Simulation summary

Crystal & Symmetry & Theory & Volume-normalized absorption cross section of a small nanosphere in water (400–700 nm) [μm²/μm³] & Volume-normalized absorption cross section of a small nanosphere in water (700–1350 nm) [μm²/μm³] \\
\hline
orthorhombic La-Ag-Zn compound LaAg$_2$Zn & No. 63 & r2SCAN meta-GGA & 33 & 4.2 \\
tetragonal Zr-Fe-Zn compound ZrFe$_4$Zn$_8$ & No. 139 & r2SCAN meta-GGA & 14 & 4.8 \\